DFT (LDA) run on rutile (titania), (001) surface, 7.4 Å slab finished: electron affinity = 4.6 eV; vs lab value: TiO2 (rutile, P42/mnm): electron affinity = 4 eV
MACE-MPA-0 (machine-learned potential) run on Bi2Sb2Se3Te3(010) surface (C2/m, no. 12), 8.4 Å slab finished: surface formation energy = 0.3 J m⁻²